DFT results

| Crystal | Space group | Case | Method | Result |
|---|---|---|---|---|
| Rb2N3I | P4/mbm | (100) face, slab thickness = 15.5 Å | HISS | computed smallest direct gap 5.420 eV |
| GdCoSi3 | I4mm | (100) surface, 4.0 Å film | HSE06 | computed band gap 0.0 eV |